DFT results

When Ti3Mo2Co (P4/mmm) is calculated with PBEsol, the bulk modulus B is 184 GPa.

We ran r2SCAN on Sc$_{4}$P$_{3}$S (Cmmm, No. 65) and found that its density of states N(E) averaged over approximately E$_{F}$ ± 0.4 eV is 0.234 states/eV per atom, its Voigt–Reuss–Hill shear modulus is 74.36 GPa, its E$_{VRH}$ is 180.1 GPa, its Poisson's ratio (Hill) is 0.211, its longitudinal acoustic velocity (polycrystalline average) is 7.706 km/s and its transverse acoustic velocity v$_{T}$ in polycrystalline form is 4.665 km/s.